Computed values

LDA gives BiLi3 (space group P63/mmc) a volume of 19.7 Å³ per atom.